DFT results

rhombohedral MoTa (space group R3̄m) was studied in WC, where its electronic density of states near the Fermi level (within about 0.2 eV) equals 0.924 states/eV per atom and its average Fermi velocity equals 5.796 10⁵ m/s.
hexagonal As₂BiCl₂Nb (space group P6̄m2) was studied in PBE+D3(BJ), where its electronic density of states near the Fermi level (within about 0.2 eV) equals 0.551 states/eV per atom.